Task: estimate the r²SCAN result for Ag₄P₂O₇ [Fmm2, #42].
Answer: volume 14.8 Å³ per atom

Task: estimate the GGA-PBE result for Cs₄PbMnS₄ [I-4, #82].
Answer: volume 35.5 Å³ per atom

Task: estimate the GGA-PBE result for HfCo₂Ge₂ [I4/mmm, #139].
Answer: volume 14.6 Å³ per atom

Q: What does r2SCAN+rVV10 give for PrMg₂Au₄ [I4/mmm, #139]?
A: The volume is 19.7 Å³ per atom.

Q: What does r²SCAN give for YPt₂Sn₂ [P2₁/m, #11]?
A: The volume is 21.9 Å³ per atom.

Task: estimate the r2SCAN+D3 result for GdTeBr [Pmmn, #59].
Answer: volume 35.5 Å³ per atom

Q: What does r2SCAN+D4 give for TeClF₅ [P-1, #2]?
A: The volume is 17.6 Å³ per atom.

Q: What does r2SCAN+U+rVV10 give for MnFeO₃ [P-1, #2]?
A: The volume is 10.1 Å³ per atom.